According to PBEsol on HSE06 geometries, a pair made of Ti-site Sc and Sr-site Na in antiferrodistortive SrTiO3 (charge -1, spin 1/2, about C1 symmetry) (remark: this charge is never the stable one; some of the distortion may be the host's own) has an integrated spin density summed over all Na sites of 0.00 electrons, an integrated spin density summed over all O sites of 1.08 electrons, an integrated spin density summed over all Sc sites of 0.00 electrons, an integrated spin density summed over all Sr sites of -0.01 electrons and an integrated spin density summed over all Ti sites of -0.07 electrons. According to HSE06, Pt on Si's site next to interstitial Na in diamond cubic Si [Fd-3m] (charge 0, spin 1/2, about C1 symmetry) (remark: the ground state is unsure) has an integrated spin density summed over all Na sites of 0.01 electrons, an integrated spin density summed over all Pt sites of 0.21 electrons and an integrated spin density summed over all Si sites of 0.78 electrons.